First-principles data

crystal	symmetry	case	functional	remark	result
GaSb (gallium antimonide)	F-43m, #216	γ-line for a rigid shift of 1/6[11-2] on the (111) plane, glide set, free-electron concentration of 10×10²⁰ cm⁻³	LDA on r2SCAN geometries	not checked against measurements	unstable SFE with out-of-plane relaxation only 1127 mJ/m²; generalised stacking fault energy at complete slip, with relaxation restricted to the normal direction 38.5 mJ/m²
InGaZnO<sub>4</sub> (amorphous, quench rate = 3 K/ps)	-	O atom (bonded to 2 In, 1 Ga and 1 Zn at 1.96 to 2.26 Å), undefected host, quenched structure no. 5	DFT (r2SCAN)	such values missed their lab check; a learned potential made the glass; the sign means little, as η is near 1	¹⁷O NMR quadrupolar coupling parameter C_Q 2.05 MHz; η (EFG) 0.99
rearrangement of Ti(NH<sub>3</sub>)I<sub>2</sub>* into Ti(NH<sub>2</sub>)(HI)I* on the N/Ti termination of TiN(100)	-	-	rev-vdW-DF2	this method missed its lab check; only an estimate, as no saddle converged; the top lies below the separated reactants or products	forward activation barrier from the adsorbed reactant 1.04 eV
amorphous oxide with a metal composition of In:Ga:Zn = 1:4:1	-	O atom (bonded to 2 In and 2 Zn at 2.00 to 2.25 Å), undefected host, quenched structure no. 2	LAK on r2SCAN geometries	such values missed their lab check; a learned potential made the glass	¹⁷O NMR quadrupolar coupling parameter C_Q -2.92 MHz
Si (silicon)	-	Ga–B complex (Ga<sub>Si</sub>–B<sub>Si</sub>), charge-state-specific ground-state geometry	DD-r2SCAN	the spin is unsure	acceptor ionization energy (0/-) 0.16 eV; pressure coefficient of the energy separation from the VBM up to the (0/-1) level -33 meV/GPa; rate of change with pressure of E<sub>C</sub> − E<sub>T</sub> for the (0/-1) level 16 meV/GPa
interstitial oxygen in amorphous indium gallium oxide (In:Ga = 3:1)	-	at the position where it settles into a peroxide moiety at charge 0, one O bridging In atoms at 2.23 and 2.24 Å, the other bridging In atoms at 2.07 and 2.17 Å	DFT (r2SCAN)	a learned potential made the glass; not checked against measurements, and a related check on crystals missed; a single hole may be bound too weakly; one site in one model	(0/-) defect level below the bottom of the conduction band 0.06 eV; (-/2-) defect level below the bottom of the conduction band 0.80 eV; acceptor ionization energy (0/-) 1.25 eV; (-/2-) defect level above the top of the valence band 0.51 eV
polar Pca2₁ ZrO<sub>2</sub> with cation-site fractions of 12.5% Y and 12.5% Ta	-	stress-free cell, one SQS of composition Zr<sub>24</sub>Y<sub>4</sub>Ta<sub>4</sub>O<sub>64</sub>, uniform +P to -P reversal, polar ↔ spacer layers	DFT (r2SCAN)	the same calculation in r2SCAN+rVV10 missed its lab check; another path to the same state is lower; real films switch at far lower fields	forward intrinsic coercive field (maximum-slope estimate from the switching path) 8.3 MV/cm; intrinsic coercive field from the maximum slope of the switching path, backward 9.9 MV/cm
Pd<sub>3</sub>TlH	Pm-3m, #221	relaxed using the r2SCAN functional	LAK	-	Sharvin conductance per unit area through the (001) plane 0.145 ×10¹⁵ S/m²; Sharvin conductance per unit area through the (110) plane 0.150 ×10¹⁵ S/m²; Sharvin conductance per unit area through the (111) plane 0.154 ×10¹⁵ S/m²
Al<sub>0.75</sub>Sc<sub>0.25</sub>N, layered hexagonal, buckling suppressed by constraint, Y dopant on 16.7% of cation sites	-	ε<sub>xx</sub> = ε<sub>yy</sub> = -3% referred to the wurtzite phase's (0001) plane, one SQS realization, Al<sub>28</sub>Sc<sub>12</sub>Y<sub>8</sub>N<sub>48</sub>	r2SCAN+rVV10	-	effective coordination of Al atoms 3.3; average bond length of Al 1.827 Å; effective coordination of Y atoms 4.3; average bond length of Y 2.183 Å; effective coordination of Sc atoms 4.0; average bond length of Sc 2.039 Å
reaction of NbF<sub>5</sub> with HI to form NbF<sub>4</sub>I and HF in the gas phase	-	-	ωB97M-V//ωB97X-D3(BJ)	-	Eckart tunneling coefficient of the highest-lying transition state at 100 °C 1; Eckart tunneling coefficient of the highest-lying transition state at 200 °C 1; Eckart tunneling coefficient of the highest-lying transition state at 300 °C 1; Eckart tunneling coefficient of the highest-lying transition state at 400 °C 1
CHNH2 adsorbed on Sc/Si-terminated ScSi(010) (axes c < a < b)	-	-	rev-vdW-DF2	this method missed its lab check	energy of formation from CH<sub>4</sub>(g), NH<sub>3</sub>(g) and H<sub>2</sub>(g) 1.40 eV
S_Ni at the Σ3 (111)[1-10] STGB in fluorite-structured NiSi<sub>2</sub>	-	1 solute atom per 0.88 nm²	DFT (PBEsol)	not checked against measurements	Rice-Wang embrittlement energy per solute atom, signed negative for embrittlers and positive for cohesion enhancers, solute at its lowest-energy site on either fracture surface -0.87 eV
NiGe (nickel germanide)	Pnma, #62	slip along [001] on the (010) plane, cut between planes with d = 1.72 Å, axes chosen so that c > a > b	LDA on r2SCAN geometries	not checked against measurements	unstable SFE with out-of-plane relaxation only 1819 mJ/m²
O-deficient t-HfO<sub>2</sub> (P42/nmc) with 3.12% of O sites vacant and uncompensated	-	clamping: polar-phase (001) plane at 0% biaxial strain, orientation: lowest in energy for this phase, cell: Hf<sub>32</sub>O<sub>62</sub>	DFT (r2SCAN)	not checked against measurements; the tetragonal cell has distorted in this method	short lattice constant of the pseudocubic cell 5.028 Å; intermediate axis length of the pseudocubic unit cell 5.084 Å; pseudocubic long-axis length 5.245 Å
gas-phase dissociative electron attachment e⁻ + AuMe(CO) → AuMe⁻ + CO	-	-	r2SCAN-D4//ωB97X-D3(BJ)	not checked against measurements	thermochemical onset at 0 K 1.03 eV
fcc Rh grain boundary (Σ21, symmetric tilt, plane (4-21), rotation axis [11-2])	-	-	RPBE	the same calculation in r2SCAN missed its lab check	interfacial energy of the grain boundary 1.316 J/m2